Simulation summary

* BaZnSi (10-11) (No. 194): DFT (PBE) surface energy γ 0.67 J/m^2
* iodosyl sulfate (No. 15): r²SCAN+rVV10 ΔH_f -0.72 eV atom⁻¹
* NC-Si-CH2-Si-NH2 dimer configuration (strain ε = −1.35%): r²SCAN ΔSCF with a full core hole Si 2p core-level shift of the right atom 0.58 eV
* chalcopyrite CuGaTe2 (I-42d): HSE06 hybrid DFT calculated energy gap 1.39 eV; vs lab value: band gap = 1.24 eV (300 K, p-type)
* GaSe, doped with 10^18.5 cm⁻³ Cd, grown at 900 °C with anion share 0.85: r²SCAN log10 of the hole concentration in cm⁻³ 17.86, decimal logarithm of the compensation charge density in cm⁻³ 15.24, log10 of the solubility limit in cm⁻³ 18.26, supersaturation of the dopant 0.0963 eV
* YTiSi (001) (No. 129): PET-MAD, on a structure that it relaxed and DFT didn't adsorption energy of atomic hydrogen with the structure optimized and evaluated by a machine-learning potential -0.23 eV
* GaAs doped to 10^19.6 cm⁻³ with zinc, grown at 1000 °C in 10^−1 bar of hydrogen with the anion chemical potential a fraction 0.7 of the way from the anion-poor to the anion-rich limit, and subsequently annealed at 475 °C: r²SCAN log10 of the hole concentration in cm⁻³ 19.60, log10 of the solubility limit in cm⁻³ 20.83, supersaturation of the dopant -0.762 eV
* Rb3K5Nb8N16 (Pc): r2SCAN meta-GGA ΔH_f -1.00 eV atom⁻¹